| Crystal | Space group | Theory | Remark | Result |
|---|---|---|---|---|
| Ta2AlO6 | P4_2/mnm | r²SCAN+rVV10 | - | shear modulus 130 GPa; Young's modulus 336 GPa |
| Er2SrO4 | Pnma | r²SCAN+rVV10 | 4f moments left out | net moment 0.00 μB per atom |